r2SCAN+rVV10 predicts that TiO2:N,H (rutile, 1 N_O + 1 H_i in 8 f.u.) (lowest-energy configuration in the search, zero-stress geometry, symmetry Cm) (remark: not checked against measurements) has a mean bond length of Ti of 1.958 Å, a shortest bond of Ti of 1.877 Å, an effective coordination number of Ti of 5.9, a largest displacement of Ti from its ideal site of 0.17 Å, a largest displacement of O from its ideal site of 0.11 Å and a largest displacement of N from its ideal site of 0.20 Å. ωB97X-D3(BJ) gives gaseous InMe2(SiH3) (name: dimethyl(silyl)indium) a zero-point energy of 2.585 eV. rev-vdW-DF2//r2SCAN+rVV10 predicts that the reaction O-H* + MoO2Cl2 → O-MoO2Cl* + HCl at a full inhibitor layer of ethanethiol (bound by EtSH + OH* → C2H5S* + H2O; 4.5 per nm²) on a-Al2O3 with a surface OH coverage of 7.2 per nm² (surface cell area 1.11 nm²) (remark: not checked against measurements; one patch of a glass that a learned potential made; the separated products may be too high; the slab has a lower form) has a reaction energy (from the separated reactants to the separated products) of 0.21 eV. rev-vdW-DF2 gives CHCHC adsorbed on the Co/Si termination of CoSi(100) a shortest bond from adsorbate C to surface Co of 1.94 Å, a shortest bond from adsorbate C to surface Si of 1.88 Å, a longest C-C bond length within the adsorbate of 1.45 Å and a longest C-H bond length within the adsorbate of 1.10 Å. RPBE//rev-vdW-DF2 gives a layer of adsorbed SiCl on Si-terminated hexagonal MoSi2(10-11) (supercell area of 1.07 nm²) (remark: not checked against measurements) a mean formation energy per adsorbate (8.4 per nm², against SiH4(g), HCl(g) and H2(g)) of -0.64 eV, a mean formation energy per adsorbate (9.4 per nm², against SiH4(g), HCl(g) and H2(g)) of -0.46 eV and a mean formation energy per adsorbate (10.3 per nm², against SiH4(g), HCl(g) and H2(g)) of -0.30 eV. B2GP-PLYP-D3(BJ)//ωB97X-D3(BJ) gives the gas-phase ion-pair formation e⁻ + AlMe2(SiCl3) → AlMe2⁺ + SiCl3⁻ + e⁻ (remark: not checked against measurements) a thermochemical threshold energy at 0 K of 6.43 eV. ωB97M-V//ωB97X-D3(BJ) predicts that gaseous NBr2 (name: nitrogen dibromide) has a N 2p share of the orbital emptied by vertical ionization of 54 %, a Br 4p share of the orbital emptied by vertical ionization of 45 % and a root-mean-square radius of the orbital emptied by vertical ionization of 1.6 Å. r2SCAN gives an O vacancy holding one H in amorphous InGaZnO4 (cooled at 270 K/ps) (charge -1, with H bonded to Ga at 1.55 Å, and 2.79 Å from the nearest O) (remark: a learned potential made the glass; this method's wavenumbers just missed their lab check) a highest harmonic wavenumber of H of 1926 cm-1 and a Bader charge of H of -0.40 e. DLPNO-CCSD(T)/CBS//B3LYP-D4 plus ωB97M-V/SMD solvation gives the reaction of H2O with GeF2(SiH3)2 in water to give GeF2(OH)(SiH3) and SiH4 (in pure water, 1 M undissociated molecules, continuum solvation only) (remark: checked against only a few measurements) a Gibbs energy of reaction at 25 °C of -36.2 kJ/mol. r2SCAN+rVV10 predicts that hydroxylated monoclinic HfO2(001) (7.6 bridging OH per nm²) with adsorbed AlCl3 (molecularly adsorbed at 0.95 per nm²) (remark: not checked against measurements; counts from the monomer, though the vapour can be largely dimers; at best metastable, as a reacted form is lower in r2SCAN+rVV10) has an adsorption energy (negative if bound) of -2.82 eV. rev-vdW-DF2 predicts that the reaction Sc(CH3CH(CH2)CH3)I2* → Sc(CH3C(CH2)CH3)I2* + H* on Al/Sc-terminated Al3Sc(111) (remark: this method puts whole depositions too far uphill) has a reaction energy (each species adsorbed separately) of 0.01 eV. scalar-relativistic LDA gives an isolated pair of neutral Mo and Hg atoms (lowest electronic state found, spin-unrestricted) (remark: unlike r2SCAN's) a net number of unpaired spins (0.9 Å apart) of 2, a net number of unpaired spins (1.3 Å apart) of 2 and a net number of unpaired spins (1.8 Å apart) of 4.